Calculated properties

When Zr10Ga3Bi3 (space group P-62m) is calculated with DFT-r2SCAN, the (ρλ)_max (worst transport axis) is 34.9 ×10⁻¹⁶ Ω m².